Task: estimate the ωB97X-D3(BJ) result for gaseous SiCl3(NH2)⁺ (doublet, cation of: aminotrichlorosilane).
Answer: ZPE 0.841 eV, lowest harmonic wavenumber ν̃_min 124 cm⁻¹ and highest harmonic vibrational frequency 3542 cm⁻¹

Q: What does ωB97X-D3(BJ) give for gaseous AlEt2Cl⁻ (doublet, anion of: chlorodiethylaluminium)?
A: The ZPE is 3.534 eV.

Q: What does ωB97X-D3(BJ) give for gaseous CoBr2⁻ (triplet, anion of: cobalt dibromide)?
A: The ZPE is 0.041 eV.

Task: estimate the ωB97X-D3(BJ) result for gaseous CFBr2⁻ (singlet, anion of: dibromofluoromethyl radical).
Answer: ZPE 0.162 eV

Task: estimate the ωB97X-D3(BJ) result for gaseous GaF3⁻ (doublet, anion of: gallium trifluoride).
Answer: ZPE 0.140 eV

Task: estimate the ωB97X-D3(BJ) result for gaseous Pd(acac)⁻ (singlet, anion of: (acetylacetonato)palladium).
Answer: ZPE 3.014 eV

Task: estimate the ωB97X-D3(BJ) result for gaseous TeOF (name: fluorooxotellurium).
Answer: ZPE 0.110 eV

Task: estimate the ωB97X-D3(BJ) result for gaseous WOI (name: iodooxotungsten).
Answer: ZPE 0.086 eV

Task: estimate the ωB97X-D3(BJ) result for gaseous CH3CHFCH3 (name: 2-fluoropropane).
Answer: ZPE 2.626 eV

Task: estimate the ωB97X-D3(BJ) result for gaseous MoCp(CO)(NO)⁻ (doublet, anion of: carbonyl(cyclopentadienyl)(nitrosyl)molybdenum).
Answer: ZPE 2.702 eV

Q: What does ωB97X-D3(BJ) give for gaseous Ir(NH2)2⁻ (singlet, anion of: diamidoiridium)?
A: The ZPE is 1.360 eV and the highest harmonic vibrational frequency is 3578 cm⁻¹.

Task: estimate the ωB97X-D3(BJ) result for gaseous MoH2Cl2⁻ (quartet, anion of: dichlorodihydridomolybdenum).
Answer: ZPE 0.355 eV, lowest harmonic wavenumber ν̃_min 80 cm⁻¹ and highest harmonic vibrational frequency 1891 cm⁻¹

Q: What does ωB97X-D3(BJ) give for gaseous AlCl3(thf) (name: trichloro(tetrahydrofuran)aluminium)?
A: The ZPE is 3.422 eV.

Task: estimate the ωB97X-D3(BJ) result for gaseous Ru(C2H4)(CO)3 (name: tricarbonyl(ethylene)ruthenium).
Answer: ZPE 2.164 eV

Task: estimate the ωB97X-D3(BJ) result for gaseous Zn(vinyl)2⁻ (doublet, anion of: divinylzinc) (remark: the ion is at best metastable).
Answer: ZPE 2.205 eV

Task: estimate the ωB97X-D3(BJ) result for gaseous AlMe(iBu)⁺ (singlet, cation of: isobutyl(methyl)aluminium).
Answer: ZPE 4.285 eV